stishovite (silicon(IV) oxide) by non-SCC DFTB (tight binding) => relative total energy (Pa-3 phase taken as zero) -368.1 meV per atom